| Compound | Symmetry | System | Functional | Remark | Result |
|---|---|---|---|---|---|
| SrAgSeBr | P4/nmm | - | PBE | - | mass density 5.499 g/cm³; average nearest-neighbor distance ⟨dNN⟩ 2.950 Å; unit-cell edge length a 4.778 Å; length of lattice vector c 9.377 Å; average distance from the Br site to its 4 nearest neighbors 3.089 Å |
| Hf9Re4Fe | P63/mmc | - | PBE | - | heat of formation -0.31 eV/atom |
| Zr8CN7 | C2/m | - | PET-MAD-S 1.6 (machine-learned potential) | - | heat of formation -1.89 eV/atom |
| MnSbO4 | C2221 | - | PBE+U | - | cell volume per atom 13.0 Å³/atom |
| HfWN2 | C2/m | - | LAK | doubtful: it includes the strain energy of another functional's geometry | heat of formation -0.76 eV/atom |
| ScIn2GaN4 | P3m1 | - | PBE | without LO-TO splitting | ω_max(Γ) 646 cm^-1 |
| C15 TaV2 | - | - | AM05 | without LO-TO splitting | ω_max(Γ) 376 cm^-1 |
| CaMnSiO4 | Pnma | - | PBE+U | - | heat of formation -3.06 eV/atom |
| Ba2RuTaO6 | P4/mmm | - | PET-OMat-S (machine-learned potential) | - | cell volume per atom 13.8 Å³/atom |
| Pb2HfTiO6 | P4mm | +1.5% isotropic strain within the (001) plane | LDA | - | unit-cell edge length a 5.670 Å; length of lattice vector c 4.083 Å; mass density 9.319 g/cm³; average nearest-neighbor distance ⟨dNN⟩ 2.043 Å; smallest first-neighbour distance of oxygen 1.768 Å; maximum distance from O to its first-shell neighbors 2.111 Å |
| NbMoCN | P3m1 | - | WC | doubtful: it includes the strain energy of another functional's geometry | heat of formation -0.65 eV/atom |
| Ti3W4 | Fmmm | -0.8% uniaxial deformation along [001] | PBE | - | unit-cell edge length a 3.176 Å; unit-cell parameter b 4.564 Å; length of lattice vector c 31.55 Å; mass density 12.76 g/cm³; average nearest-neighbor distance ⟨dNN⟩ 2.722 Å; smallest first-neighbour distance of titanium 2.725 Å |